First-principles data

## beta-Si3N4 (0001) (clean surface), O atom (in CHO; bonded to C, and to Si of the surface) of reacted HCOOH (split into OH (on Si) and CHO (on N and Si)), coverage 0.67 per nm²
r²SCAN+rVV10 results
remark: the surface is metastable, as it has a lower form; other products may be lower
d(O–C): 1.28 angstrom
O–Si(surf) bond length: 1.73 angstrom
height above the topmost non-hydrogen atom of the adsorbate-free surface: 0.9 angstrom

## isolated slab with 6 metal-atom layers built from bulk P21/c HfO2 in the (-111) orientation, with 2 H2O taken up on each face, doped with 1 La for Hf and 1 interstitial H per 44 Å² cell, dopants in the outermost cation layer
r²SCAN+rVV10 results
remark: not checked against measurements; sensitive to the arrangement of H; the k-mesh can miss a band edge
ionisation energy at the face closer to the dopants: 6.34 eV
ionisation potential of the surface furthest from the dopants: 6.54 eV
depth of the conduction band minimum below the vacuum level of the face near the dopants: 1.72 eV
E_vac − E_CBM at the far surface: 1.92 eV
calculated VBM–CBM gap (counting any surface states): 4.6 eV

## F-covered Ru(10-10) (1.1 F atoms per nm² on the terrace), etch step *RuO3 + *F → RuO3F(g) (the Ru is an adatom, and takes F from the terrace), 0.92 nm² cell
rev-vdW-DF2//r²SCAN+rVV10 results
remark: not checked against measurements; its electronic state is in doubt; r2SCAN+rVV10's magnetism here may be an artefact; the initial surface has a lower form
surface reaction energy before product desorption: 0.00 eV

## amorphous SiO2 with 4.1 OH per nm², band of the symmetric C-H stretch of CH2 bonded to two C (mixed with the symmetric C-H stretch of CH3 bonded to C; one mode per cell) at the reacting site after the step O-H* + O-Si(nPr)Cl2* → (O)2Si(nPr)Cl* + HCl (earlier: Si(nPr)Cl3 binds at O-H and loses Cl as HCl), 1.5 nm² cell
r²SCAN+rVV10 results
remark: one small patch, and a learned potential made the glass; the product may have lower forms
average interatomic distance in the bonds that stretch: 1.095 angstrom
axial component of the bond's Cartesian interatomic force constant: 29.1 eV/Å²
participation of the named motion in the band: 74 %

## reconstructed C54 TiSi2(001) slab with 3.8 O per nm² adsorbed, removal of one surface atom as TiO2(g), 1.57 nm² cell
r²SCAN+rVV10 results
remark: not checked against measurements; a rebuilt layer, which a real surface needn't reach; an upper bound
minimum removal energy over the sites sampled, any ligands coming from the surface: 7.27 eV

## baddeleyite (zirconia), La substitutional on Zr adjacent to a Hf substitutional on Zr, charge 0, spin 1/2, about C1 symmetry, nucleus: Zr with 7 O at 2.01 to 2.35 Å, 2.12 Å from the atom with the most spin
HSE06 results
remark: a lower, rearranged state exists; the isotropic part lacks core polarization
Zr-91 spin-dipolar hyperfine constant A_dip (A∥ = A_iso + 2A_dip): -0.96 MHz

## bilayer of GaSe-type Ga2SSe (Se-Ga-Ga-S from the bottom) on ZrS2 with its upper layer shifted 7/12 of the cell's long diagonal from AbC CaaC stacking, sites lettered from the bottom, anions in capitals, strained to a common lattice, AbC AbbA is at 1/3
r²SCAN+rVV10 results
remark: not checked against measurements
energy relative to AbC AbbA stacking: 16.45 meV per unit cell
vdW gap d_vdW (atomic plane to atomic plane): 3.255 angstrom
electrostatic potential difference (vacuum above minus vacuum below): -151.3 mV

## InP in F-43m, interstitial Li at the In core of the 30° Shockley partial, Burgers vector 1/6⟨112⟩, line along ⟨110⟩, glide plane (111), core structure: glide set, with its core atoms paired along the line, one defect per 16.7 Å of line
HSE06 on r²SCAN geometries results
remark: not checked against measurements
stable q (core site, E_F 65% of the way from VBM to CBM): 1 e
most stable charge state in the bulk with the Fermi level 65% of the way up the gap: 1 e

## alpha-alumina in No. 167, Si substitutional on Al adjacent to a Ge substitutional on Al, charge +1, spin 1/2, about C1 symmetry, nucleus: Si with 6 O at 1.73 to 1.88 Å, part of the defect, 3.69 Å from the atom with the most spin
HSE06 results
remark: this charge is never the stable one; the isotropic part lacks core polarization
²⁹Si HFC A_xx (principal value of smallest magnitude): -14.2 MHz
middle principal silicon-29 HFC value by magnitude: -14.5 MHz
²⁹Si HF tensor principal value A_ii (largest in magnitude): -16.7 MHz

## the reaction Ti(CH3)Cp2* → Ti(CH3)(Cp)* + (Cp)* on N/Ti-terminated TiN(100)
RPBE//rev-vdW-DF2 results
remark: this method puts whole depositions too far uphill
energy change of the surface reaction, each species adsorbed on its own: -0.34 eV

## 3C-SiC in F-43m, Al on Si's site next to C on Si's site, 3C polytype, charge -1, Cs symmetry, local vibrational mode: the 2nd highest of 4, mostly of atoms other than the defect's C, in a phonon gap
r2SCAN results
remark: its lab check passed, but had no case like this
harmonic wavenumber ν̃: 694 cm^-1
harmonic vibrational wavenumber after ¹²C → ¹³C isotopic substitution of the defect's C: 693 cm^-1
harmonic frequency with one ¹²C atom 1.68 Å from the defect's C replaced by ¹³C: 687 cm^-1

## CH3O on Rh(111) with 1.3 hfac nm⁻² preadsorbed, 1.57 nm² cell, hfac: hexafluoroacetylacetonate
RPBE//rev-vdW-DF2 results
remark: the same calculation in rev-vdW-DF2 missed its lab check on clean surfaces; the clean surface's cell may differ in width
change in adsorption energy relative to the clean surface (positive = weaker binding): -0.11 eV